Simulation summary

* Ca2NBr [R-3m]: rSCAN (remark: doubtful: it includes the strain energy of another functional's geometry) energy of formation -1.7 eV/atom
* Ba2SeH2 [P-3m1]: HSE volume 27 Å³/atom
* Co5Ni2Al5 intermetallic [C2], neutral missing Co atom (v_{Co}) (next to 2 Al, 8 Co and 2 Ni), 36-atom supercell: GGA-PBEsol density of states within about 0.4 eV of the Fermi level 0.965 states/eV per atom, spin polarisation near the Fermi level -36.82 %, net spin moment of the cell 13.97 μB, largest spin moment on one atom 1.416 μB
* CuSnBiTe3 (copper tin bismuth telluride) [P21/m], (110) slab, 7.7 Å thick film: HSE computed smallest direct gap 1.144 eV
* AlN [Fm-3m]: r²SCAN mean electron mass 0.40 m_e
* NbRuNiAl intermetallic [F-43m], (110) slab, 8.6 Å thick film: HISS computed band gap 0.0 eV
* WPd12Sn3 intermetallic [P4/mmm], neutral W-on-Pd antisite defect (W_{Pd}) (site 1 of 5), 32-atom supercell: GGA-PBEsol density of states within about 0.4 eV of the Fermi level 0.527 states/eV per atom
* MnPdNiGa intermetallic [I-4m2], (100) slab, 5.7 Å thick film: r²SCAN work function 4.3 eV
* CaLaFeSnO6 [Pc]: HSE (remark: not the ground state) computed widest gap near the Fermi level 3.276 eV, computed gap between filled and empty levels 3.276 eV, largest spin moment on one atom 4.181 μB
* Fe4Ir3Ni intermetallic [C2/m], Ru substitutional on Ir (Ru_{Ir}) (next to 8 Fe and 4 Ni), 1 out of 12: r²SCAN (remark: not the ground state) density of states within about 0.4 eV of the Fermi level 1.087 states/eV per atom, spin polarisation near the Fermi level -0.33 %, net spin moment of the cell 49.49 μB, largest spin moment on one atom 2.826 μB
* Nb5AlSn2 [C2/c], Hf substituting for Nb (15-fold site), 1 in 20: GGA-PBEsol (remark: doubtful: the cells may differ in a second way, such as a distortion that only some of them made, so their differences needn't come from the stated change) density of states within about 0.4 eV of the Fermi level 0.645 states/eV per atom
* TiNb2Ge6 (titanium niobium germanide) [C222]: optB88-vdW (remark: doubtful: it includes the strain energy of another functional's geometry) energy of formation -0.2 eV/atom
* Sc3GaAl2N6 (scandium gallium aluminum nitride) [Pm], neutral missing Sc atom (v_{Sc}) (site 1 of 3), 24-atom supercell: LDA (remark: doubtful: the moment doesn't fit the electron count, so bands are partly filled on this k-mesh) net spin moment of the cell 1.396 μB, largest spin moment on one atom 0.375 μB
* perovskite SrHfS3 [Pnma], (100) surface, 10.6 Å film: r2SCAN+D3(BJ)+SOC computed band gap 1.9 eV
* In7Te10 (indium telluride) [R32], Fe substitutional on Te (Fe_{Te}) (site 5 of 5), 1 out of 20: r²SCAN net spin moment of the cell 2 μB, largest spin moment on one atom 2.983 μB
* Sr6RhPt intermetallic [P-31c], neutral missing Pt atom (v_{Pt}), 32-atom supercell: HSE density of states within about 0.4 eV of the Fermi level 0.548 states/eV per atom